Within HISS, a V_Si(H)_4 complex in the near-interface region of Si4O5N2 on Si(001) (distance from interface 1 into the Si: 1.0 Å) (remark: one site in one model; not checked against measurements) is found to have an E_B (positive = exothermic binding) from 4 atomic H, same charge 0 on both sides of the reaction of 12.23 eV, a binding energy relative to 4 free H atoms (positive if bound), Fermi level at the VBM of Si of 11.53 eV, an E_bind (positive = bound) referenced to 4 H atoms in vacuum, E_F = (E_VBM + E_CBM)/2 of Si of 12.23 eV and an E_bind (positive = bound) referenced to 4 H atoms in vacuum, E_F = E_C of Si of 12.23 eV.